First-principles data

r2SCAN+rVV10 gives Rb2PtAs2 (#63) a mass per unit volume of 5.93 g cm⁻³, a formation energy ΔEcp relative to the most competing phases of 188 meV atom⁻¹, a cohesion energy of 3.18 eV atom⁻¹ and a density of states at the Fermi energy of 0.77 per eV per atom.
r2SCAN meta-GGA gives the (001) surface of LiCu5V2S8 (#111) an E_vac − E_VBM of 3.61 eV.